First-principles data

1. MoTe2 (molybdenum(IV) telluride), free-standing 2D crystal, in-plane strain: -1.6%, biaxial: WC theoretical band gap 0.00 eV
2. 21R-carborundum: Tersoff (force field) bulk modulus B 224 GPa; vs lab value: SiC (phase not stated): bulk modulus = 213 GPa (ceramic)
3. PbGeSSe (Pmc2_1, orthorhombic): revPBE harmonic average of the effective mass of holes over crystal directions 0.802 m₀
4. tetragonal PbTiO3 (P4mm), +1.5% uniaxial strain along [110]: GW (G0W0 from LDA) theoretical band gap 3.53 eV
5. vanadium germanide VGe3 (Pm-3n, cubic), using the NbGe3 cell parameters: GGA-PBE theoretical band gap 0.00 eV
6. barium strontium titanium oxide Ba2SrTi3O9 (P3m1, trigonal), uniaxially strained by +2% along [1-100]: GGA-PBE energy difference ΔE with respect to the unstrained lattice 1.069 meV/atom, tension-positive uniaxial stress 1.354 GPa
7. RuCo2Ag intermetallic (P3m1, trigonal): GGA-PBE Drude plasma energy ħω_p along the c axis 3.568 eV, directionally averaged resistivity–mean free path product 8.255 10⁻¹⁶ Ω m², ρλ perpendicular to the c-axis 6.577 10⁻¹⁶ Ω m², ρλ product along [001] 16.86 10⁻¹⁶ Ω m²
8. NaLiGa2Se4 (C2221), +0.5% uniaxial strain along [010]: B3LYP theoretical minimum vertical band gap 3.192 eV
9. CoGe2 (cobalt digermanide) (Cmce, orthorhombic), under biaxial strain of -0.5% in the (001) plane: GGA-PBEsol mean density of states in a window of roughly ±0.4 eV centred on EF 0.405 states/eV per atom, energy difference ΔE with respect to the unstrained lattice 0.677 meV/atom, average in-plane stress (σxx + σyy)/2 (tensile > 0) -1.449 GPa
10. InGaAlAs3 (P3m1): GFN1-xTB (tight binding) bulk modulus B 60 GPa
11. ordered Zr0.5Ti0.5N (P4/mmm, tetragonal): r2SCAN meta-GGA mean density of states in a window of roughly ±0.2 eV centred on EF 0.420 states/eV per atom, average band velocity magnitude at EF 7.235 10⁵ m/s, total energy with respect to the C2/m structure 24.43 meV/atom
12. HfSSe (P2/m), -1.5% biaxial strain in the (100) plane: B3LYP theoretical band gap 1.47 eV